Computed values

Task: estimate the PBEsol on HSE06 geometries result for a pair made of a B-on-N antisite defect and a N-on-B antisite defect in h-boron nitride (at the measured lattice, charge -1, spin 1/2, about C1 symmetry, nucleus: B with 3 N at 1.38 to 1.45 Å, 2.49 Å from the atom with the most spin) (remark: this charge is never the stable one).
Answer: ¹¹B isotropic HFCC 1.82 MHz, b(¹¹B) (A∥ = a + 2b) 2.67 MHz, ¹¹B quadrupolar coupling constant CQ 3.34 MHz and Voronoi spin population of the atom 0.037 electrons